When S1 Te1 Zr1 [P2_1/m, #11] (temperature: 600, bands: hse06) is calculated with Boltzmann transport with scattering in proportion to the density of states (r2SCAN's bands fitted to HSE06's, with spin-orbit coupling), the undoped Seebeck coefficient at 600 K (scattering rate proportional to the DOS) is 134 μV K⁻¹.